DFT results

We ran rMS-RPBEl on ordered Ba₀.₅Sr₀.₅Cl₂ in No. 166 (remark: doubtful: it includes the strain energy of another functional's geometry) and found that its formation energy is -2.50 eV/atom.
We ran MACE-MPA-0+D3(BJ) (machine-learned potential) on CdCsKPb in No. 40 and found that its formation energy is -0.11 eV/atom.
We ran GGA-PBEsol on AsCd₂Ge₂P₃ in No. 5 and found that its formation energy is -0.09 eV/atom.
When Ba₃O₆RuSb₂ in No. 164 is calculated with HSE06 hybrid DFT (remark: doubtful: it includes the strain energy of another functional's geometry), the formation energy is -1.75 eV/atom.
We ran PET-MAD-S 1.6 (machine-learned potential) on GaN₆Sc₅ in No. 123 and found that its formation energy is -1.87 eV/atom.
We ran r2SCAN meta-GGA on Ge₃Ni₆SiTi in No. 187 and found that its formation energy is -0.42 eV/atom.
We ran r2SCAN meta-GGA on Co₆Fe₃Ni₂Pd₄ in No. 8 (remark: doubtful: it includes the strain energy of another functional's geometry) and found that its formation energy is 0.07 eV/atom.
When La₃NiPt₂Sn₂Zn in No. 38 is calculated with r2SCAN meta-GGA, the formation energy is -0.93 eV/atom.
We ran PET-OMat-S (machine-learned potential) on Nb6AlGaC2 in Amm2 and found that its formation energy is -0.49 eV/atom.
We ran GGA-PBEsol on Ca₃P₄Pd₄Sr in No. 25 and found that its formation energy is -1.04 eV/atom.
When Cu₂Sn₃ in No. 194 is calculated with DFT-LDA (remark: doubtful: it includes the strain energy of another functional's geometry), the formation energy is -0.01 eV/atom.
When Al₃Ru₂Zn in No. 123 is calculated with PET-MAD-S 1.6 (machine-learned potential), the formation energy is -0.59 eV/atom.
When Al4Se3S2 in C2/m is calculated with AM05 (remark: doubtful: it includes the strain energy of another functional's geometry), the formation energy is -0.69 eV/atom.
We ran DFT-LDA on Au₄BiK₈P₂Sb in No. 44 (remark: doubtful: it includes the strain energy of another functional's geometry) and found that its formation energy is -0.42 eV/atom.
When IrY₃ in No. 62 is calculated with GGA-PBEsol, the formation energy is -0.54 eV/atom.
When a free-standing 2D crystal of Ni₂TaTe₂ in No. 62 (layer count 1) is calculated with MACE-MPA-0 (machine-learned potential) (remark: doubtful: it includes the strain energy of another functional's geometry), the formation energy is -0.37 eV/atom.
When Cs3IrH6 in Fm-3m is calculated with r2SCAN+D3(BJ)+SOC, the formation energy is -0.46 eV/atom.
We ran PET-MAD-S 1.6+D3(BJ) (machine-learned potential) on a sheet of BSe in Fmm2 (1 layer) and found that its formation energy is -0.16 eV/atom.
We ran HSE06 hybrid DFT on Rh₃W in No. 59 (remark: doubtful: it includes the strain energy of another functional's geometry) and found that its formation energy is -0.34 eV/atom.
We ran DFT-LDA on RbIn3 in I-4m2 (remark: doubtful: it includes the strain energy of another functional's geometry) and found that its formation energy is -0.18 eV/atom.
We ran r2SCAN meta-GGA on TiNb2As in I-4 and found that its formation energy is -0.59 eV/atom.
We ran MS-PBEl on Au₅Cu₄Mg in No. 123 (remark: doubtful: it includes the strain energy of another functional's geometry) and found that its formation energy is -0.20 eV/atom.
We ran r2SCAN meta-GGA on Lu₂W₃O₁₂ (lutetium tungstate) in No. 15 and found that its formation energy is -2.83 eV/atom.
When CGe₄ in No. 166 is calculated with HSE06 hybrid DFT (remark: doubtful: it includes the strain energy of another functional's geometry), the formation energy is 0.53 eV/atom.
When Nb₂PbSn₃ in No. 43 is calculated with GGA-PBEsol, the formation energy is -0.12 eV/atom.
When IrPZr in No. 189 is calculated with r2SCAN meta-GGA, the formation energy is -1.19 eV/atom.
We ran PET-OMat-S (machine-learned potential) on Co₄Ni₈Pt in No. 12 and found that its formation energy is -0.01 eV/atom.
When AlPt₅ in No. 189 is calculated with r2SCAN meta-GGA, the formation energy is -0.40 eV/atom.
When Cu₂HgSSiTe₃ in No. 8 is calculated with PET-OMAD-S (machine-learned potential), the formation energy is -0.15 eV/atom.
When Pb₃Se₂SnTe₂ in No. 8 is calculated with DFT-LDA (remark: doubtful: it includes the strain energy of another functional's geometry), the formation energy is -0.40 eV/atom.
We ran r2SCAN+SOC on CLaMo₂Si₂ in No. 123 and found that its formation energy is -0.53 eV/atom.
When Hf2PdCu2 in P4/mbm is calculated with r2SCAN meta-GGA, the formation energy is -0.33 eV/atom.